First-principles data

1. PdSn2 [Pa-3]: r2SCAN meta-GGA net spin moment 0.00 μB/atom
2. Bi8O13 [P1]: r2SCAN meta-GGA net spin moment 0.00 μB/atom
3. Pt3CuAg2 [P-3m1, #164]: r²SCAN+rVV10 net spin moment 0.00 μB/atom
4. Ra(NO3)2 [Pnma]: r²SCAN+rVV10 net spin moment 0.00 μB/atom
5. Ta6C2NCl6 [P-31m]: r²SCAN+rVV10 net spin moment 0.00 μB/atom
6. RbTiO3 [C2/m]: r2SCAN meta-GGA net spin moment 0.00 μB/atom
7. BiZrO4 [P-1, #2]: HSE06 hybrid DFT net spin moment 0.00 μB/atom
8. aeschynite-type calcium metatantalate: HSE06 hybrid DFT net spin moment 0.00 μB/atom
9. Rh2TiIn [I4/mmm]: r2SCAN meta-GGA net spin moment 0.00 μB/atom
10. Nb2IrTe4 [C2/m, #12]: r2SCAN meta-GGA net spin moment 0.00 μB/atom
11. AlCrO3 [R32, #155]: r2SCAN meta-GGA net spin moment 0.00 μB/atom
12. Ca3Ru2O7 [Cmc21]: r²SCAN+rVV10 (remark: the magnetic order is undecided) net spin moment 0.33 μB/atom